Computed values

According to DFT (r2SCAN), rhombohedral AlCHf2 [R-3m] has a Hf 5d orbital occupancy per atom of 2.9, a barycentre of the filled part of the Hf 5d band referenced to the Fermi energy of -2.86 eV, an Al 3p orbital occupancy per atom of 2.3, a barycentre of the filled part of the Al 3p band referenced to the Fermi energy of -2.47 eV, a C 2p orbital occupancy per atom of 3.3 and a barycentre of the filled part of the C 2p band referenced to the Fermi energy of -3.60 eV.